Within PBEsol, a beryllium dopant on a carbon site in 3C-silicon carbide (space group F-43m) (q = +4, Be displaced from the lattice site on relaxation, similar to a vacancy–interstitial complex) (remark: from a small supercell, whose images affect the defect strongly) is found to have a d(Be–Si) for the 7th closest Si atom among the neighbours of Be and of its initial site of 4.02 angstrom and a Be–Si bond-stretching force constant (7th closest Si atom among the neighbours of Be and of its original site) of 1.0 eV/Å².